First-principles data

Within hybrid DFT (HSE06), Ca on La's site next to interstitial H in rhombohedral LaAlO3 (R-3c) (in its lowest form at each charge) (remark: rough, as the host's stress is far from linear; the supercell may bias an open shell's anisotropy; it may have changed its form; not checked against measurements) is found to have a formation enthalpy change of the defect in charge state +1 with uniaxial loading along [100] to +1% strain, preferred orientation, Fermi energy at the valence-band edge of 14 meV.